Simulation summary

compound	case	theory	remark	result
(2×1) Si(100) with one fluorine atom chemisorbed on each atom of the surface dimers	etch step F2(g) → F (on a further Si and a further Si) + F (on a further Si), with the surface's Si-Si parted (the first reaction of F2 near the C-Si back bond of (*Si)CF3; once the site has reacted with 2 F2; C in place of the reacting Si atom), lateral cell size: 1.18 nm²	RPBE//r2SCAN+rVV10	r2SCAN+rVV10 missed its lab check on barriers; another bond may react more easily; the saddle may be that of another motion	ΔE‡ relative to the adsorbed reactants 0.21 eV; E(TS) − E(separated reactants) 0.35 eV; reverse barrier 5.03 eV; overall barrier height (largest energy of any state relative to any preceding state) 0.35 eV
α-cristobalite SiO2(101) with 4.9 single silanols per nm²	etch step (*O)3Si(OH) + H2O(g) → (*O)2Si(OH)2 + *OH (H2O breaking the Si-O back bond, with a neighbouring group of the surface as the proton's relay), 1.63 nm² cell	RPBE//r2SCAN+rVV10	r2SCAN+rVV10 missed its lab check on barriers; a higher saddle may lie on the way; a lower path may exist	ΔE‡ relative to the adsorbed reactants 2.70 eV; E(TS) − E(separated reactants) 2.30 eV; reverse barrier 1.32 eV
H-passivated Si0.5Ge0.5(001)-2×1, except at the reaction site, pseudomorphic to Si with −2.0% in-plane strain	reaction SiH2Cl2(g) → SiH2Cl* + Cl* (dissociative adsorption) at the two atoms of one dimer (bare Ge and bare Ge), 2.36 nm² simulation cell	HSE06-D3(BJ)//r2SCAN+rVV10 with a ωB97M-V cluster correction	r2SCAN+rVV10 missed its lab check on barriers; one random arrangement of the alloy	forward reaction barrier from the adsorbed state 0.57 eV; apparent activation energy (TS relative to the separated reactants) -0.01 eV; reverse barrier 1.67 eV; energetic span δE, max(Ej − Ei) with state j after state i 0.57 eV
OH/NH-covered β-Si3N4(0001), with 6.0 OH nm⁻² and 6.0 NH nm⁻²	reaction O-H* + Mo(NMe2)4 → O-Mo(NMe2)3* + HNMe2 (Mo(NMe2)4 = tetrakis(dimethylamido)molybdenum), 1.50 nm² periodic slab model	r2SCAN+rVV10	this method missed its lab check on barriers; from a constrained structure, not a true saddle; the slab has a lower form	transition-state energy relative to the adsorbed state 0.51 eV; apparent barrier (transition state vs. separated reactants) -0.39 eV
4H-SiC(0001), with one H on each top Si atom	reaction Si-H* + Hf(NMe2)4 → Si-NMe2* + HfH(NMe2)3 (Hf(NMe2)4 = tetrakis(dimethylamido)hafnium), 0.98 nm² cell	rev-vdW-DF2//r2SCAN+rVV10	r2SCAN+rVV10 missed its lab check on barriers; on the hexagonally stacked one of this polytype's two terraces	transition-state energy relative to the adsorbed state 2.06 eV; apparent barrier (transition state vs. separated reactants) 1.50 eV
amorphous TiO2 surface bearing 4.1 OH groups per nm²	reaction BuPO3H2 → O2P(OH)Bu* + H* (by O-H scission; BuPO3H2 = butylphosphonic acid), 1.46 nm² periodic slab model	rev-vdW-DF2//r2SCAN+rVV10	r2SCAN+rVV10 missed its lab check on barriers; one patch of a glass that a learned potential made	transition-state energy relative to the adsorbed state 0.36 eV; apparent barrier (transition state vs. separated reactants) -1.60 eV